DFT results

Compound & Space group & System & Functional & Result \\
\hline
CuCr2Se4 & I41/amd & Co substituting for Cr, 1 in 8 & LDA & density of states N(E) averaged over approximately EF ± 0.4 eV 0.395 states/eV per atom; spin polarization P close to the Fermi level 52.49 %; total spin magnetic moment of the cell 17.42 μ_B; maximum local spin moment 2.494 μ_B \\
Au & Fm-3m & - & PBE & density of states N(E) averaged over approximately EF ± 0.4 eV 0.315 states/eV per atom \\
alpha-Sn & Fd-3m & B substituting for Sn, 1 in 32 & optB88-vdW & density of states N(E) averaged over approximately EF ± 0.4 eV 0.139 states/eV per atom \\
B2 PdCu & - & point defect Ni_Cu, 1 in every 16 substituted & PBEsol & density of states N(E) averaged over approximately EF ± 0.4 eV 0.715 states/eV per atom; spin polarization P close to the Fermi level -14.45 %; total spin magnetic moment of the cell 1.877 μ_B; maximum local spin moment 0.909 μ_B \\
TiNbC2 & R-3m & B substituting for C, 25% B & PBEsol & density of states N(E) averaged over approximately EF ± 0.4 eV 0.303 states/eV per atom \\
WN & P3m1 & under +1.2% of biaxial strain in the (0001) plane & PBE & density of states N(E) averaged over approximately EF ± 0.4 eV 0.535 states/eV per atom \\
hafnium niobium carbide HfNbC₂ & No. 166 & point defect N_C, 1 in every 14 substituted & PBE & density of states N(E) averaged over approximately EF ± 0.4 eV 0.314 states/eV per atom \\
ZrTaC2 & R-3m & W substituting for Ta, 12.5% W & r²SCAN & density of states N(E) averaged over approximately EF ± 0.4 eV 0.273 states/eV per atom \\